At the PBEsol on HSE06 geometries level, a Ti–Sc defect pair (Ti_Mg–Sc_Mg) in Mg1 O1 (charge 0, spin 3/2, about C2v symmetry, nucleus: Sc with 6 O at 2.12 to 2.22 Å, part of the defect, 2.71 Å from the atom with the most spin) (remark: not checked against measurements) shows a ⁴⁵Sc quadrupolar coupling constant CQ of -0.64 MHz.
At the DD-PBE0 on HSE06 geometries level, a Sc–C defect pair (Sc_Si–C_Si) in 4H-SiC [P6₃mc] (4H polytype, charge 0, spin 1/2, on the hexagonal site of Si and the quasi-cubic site of Si, about Cs symmetry, nucleus: Sc with 4 C at 2.10 to 2.23 Å, part of the defect, 3.0 Å from the atom with the most spin) (remark: not checked against measurements; the sign means little, as η is near 1) shows a ⁴⁵Sc quadrupolar coupling constant CQ of 10.9 MHz.